First-principles data

With PBEsol on r2SCAN+rVV10 geometries, we obtain for an M-phase (P21/c) Hf₀.₅Zr₀.₅O₂ (1̄11) film with 6 layers of metal ions and vacuum on both sides (Hf and Zr in alternate planes, bare, doped with 1 N for O and 1 F for O per 44 Å² cell, dopants in the outermost cation layer) (remark: not checked against measurements) a solution energy (taking up HF and NH3 and giving off H2O) of 0.882 eV per N and a change on doping in the vacuum-level step (face near the dopants minus far face) of -0.34 eV.
Calculations on a suspended 6-cation-layer-thick TiO₂ membrane cut parallel to the (101) plane of anatase (I41/amd) (2×1 cell, bare, doped with 1 N for O and 1 F for O per 39 Å² cell, dopants in the middle layers) with PBEsol on r2SCAN+rVV10 geometries (remark: not checked against measurements) yield a solution energy (taking up HF and NH3 and giving off H2O) of 1.438 eV per N and a magnitude of the change on doping in the vacuum-level step of 0.00 eV.
Calculations on a free-standing (110) film of 6 cation layers cut from rutile (P42/mnm) SnO2 (2×1 cell, bare, doped with 2 N for O and 1 O vacancy per 43 Å² cell, dopants in the middle layers) with LDA on r2SCAN+rVV10 geometries (remark: not checked against measurements) yield a solution energy (taking up NH3 and giving off H2O) of 2.853 eV per N and a magnitude of the change on doping in the vacuum-level step of 0.02 eV.